DFT results

r2SCAN predicts that scheelite DyVO4 has an O quadrupolar coupling magnitude of 1.91 MHz and a highest NQR transition frequency for O of 0.544 MHz.

HSE06 gives monoclinic K2MoAs2O9 in P21/c, No. 14 a computed minimum vertical gap between the valence and conduction bands of 4.31 eV and a computed SOC-corrected band gap of 4.31 eV.